Sc in place of Hf at the 180° domain wall on (010) in polar orthorhombic (Pca21) HfO2, with the tetragonal pattern reversed and the polar layers in register, which is locally Pbca, charge -1, defect at (0, 0, 0) of the non-polar parent's cell, one defect per 53 Å² of wall by PBEsol on r2SCAN+rVV10 geometries (remark: not checked against measurements; uncorrected for its images' field, which can attract the wall) => energy of attraction between the defect and the domain wall (negative if they repel) 0.017 eV, abs(ΔE) between the two domains 0.000 eV
(Gd, Ta) co-doped monoclinic Hf0.5Zr0.5O2 (P21/c) with 12.5% Gd and 12.5% Ta on the cation sites, zero stress, one Hf12Zr12Gd4Ta4O64 special quasirandom structure (SQS) by DFT-LDA => mean static relative permittivity at constant strain 19.5, smallest eigenvalue of the static ε_r tensor at zero strain change 15.6, intermediate principal value of the clamped static dielectric tensor 20.4, maximum principal value of the clamped static dielectric tensor (constant strain) 22.5
amorphous In2O3 (a-In2O3), O atom (bonded to 3 In; 3.89 Å from the defect) at an O vacancy holding two H (charge +2; as one H on metal and a hydroxyl; the missing O was bonded to 4 In; nearest metals In at 2.1 Å, In at 2.5 Å, In at 2.8 Å, In at 2.9 Å and In at 3.5 Å) by r²SCAN (remark: not checked against measurements; a learned potential made the glass; without the cell's charged background, about 0.2 eV higher per unit of positive charge; with the core hole its sign may differ) => O 1s XPS binding energy shift (initial-state approximation) referenced to the mean of all O sites in the defect-free film -0.33 eV, O 1s binding energy shift in the initial-state approximation, relative to the same atom without the defect 0.16 eV
amorphous InGaZnO4 of low density (5.24 g/cm³), Zn atom (bonded to 4 O; 2.03 Å from the defect) at an O vacancy (charge +2; the missing O was bonded to 1 Ga and 2 Zn; nearest metals Zn at 1.9 Å, Zn at 2.0 Å, Ga at 2.2 Å, Zn at 3.3 Å and Ga at 3.5 Å) by LAK on r2SCAN geometries (remark: such values missed their lab check; a learned potential made the glass) => ⁶⁷Zn NQCC (C_Q) 27.2 MHz
NF3 adsorbed on hydroxylated bixbyite Y2O3(111), with 3.1 bridging OH per nm², coverage 0.52 per nm², intact by ωB97M-V//r2SCAN+rVV10 (remark: not checked against measurements; at best metastable, as a reacted form is lower in r2SCAN+rVV10) => adsorption energy (negative if bound) -0.41 eV
calcium- and hafnium-codoped wurtzite AlN, with 8.33% and 8.33% of cation sites occupied, respectively, no applied stress, one quasirandom Al40Ca4Hf4N48 supercell, single-domain homogeneous reversal by way of the h-BN-type structure by r²SCAN (remark: the same calculation in r2SCAN+rVV10 missed its lab check; real films switch at far lower fields) => homogeneous-switching coercive field from the path's steepest slope, forward 25.0 MV/cm, intrinsic coercive field from the maximum slope of the switching path, backward 23.0 MV/cm
aqueous cleavage of the Sn-O bond of Sn(OH)3-OZn(OH)(H2O)2 (a cluster model of an oxide of In, Ga, Zn or Sn, such as IGZO or ITO) by OH⁻, reactants plus 3 explicit H2O, etchant conc. 1 M, hydrolysis route by ωB97M-V/C-PCM//B3LYP-D4 (remark: this method missed its lab check; includes the metal's uptake of water; the metal may hold too few waters; forms with a further bridge, which can be much lower, were left out) => ΔG of the reactant complex vs. separated reactants (25 °C) -147.1 kJ/mol, ΔG‡ (Sn–O cleavage, 25 °C, vs. separated reactants) -94.3 kJ/mol, G_rel of the product complex (25 °C, reference: infinitely separated reactants) -122.8 kJ/mol
a-SiO2 (4.1 OH/nm²), dichlorobis(cyclopentadienyl)hafnium adsorbed on a full inhibitor layer of bis(dimethylamino)dimethylsilane (bound by SiMe2(NMe2)2 + H* → SiC4H12N* + C2H7N; 2.1 per nm²), slab cell with a surface area of 1.45 nm² by transition-state theory on HSE06-D3(BJ)//r2SCAN+rVV10 (remark: not checked against measurements; one patch of a glass that a learned potential made; the slab has a lower form; with estimated vibrations) => Arrhenius activation energy for molecular desorption (250 °C) 0.84 eV, log10[k_des,mol (s⁻¹)] at 150 °C 7.6, log10[k_des,mol (s⁻¹)] at 250 °C 9.5, log10[k_des,mol (s⁻¹)] at 350 °C 10.8